Compound; Space group; Method; Result
olivine-type Mn2SnSe4; -; r2SCAN+rVV10; "principal EFG component V_zz at the Sn site -2.33 ×10²¹ V/m²; tin electric field gradient (EFG) asymmetry parameter 0.70"
Y2NiZn7; P-4m2, tetragonal; r2SCAN; "principal EFG component V_zz at the Y site 2.74 ×10²¹ V/m²; yttrium electric field gradient (EFG) asymmetry parameter 0.38; principal EFG component V_zz at the Ni site -2.46 ×10²¹ V/m²; nickel electric field gradient (EFG) asymmetry parameter 0.00; magnitude of the Ni quadrupole coupling constant 9.63 MHz; highest nuclear quadrupole resonance frequency of nickel 4.82 MHz"